Simulation summary

Stillinger-Weber (force field) predicts that CdZn₂Te₃ (cadmium zinc telluride) (I4̄m2) ([001]–[110] shear strain: +4.5%) (remark: without LO-TO splitting) has a highest zone-center phonon of 270 cm-1.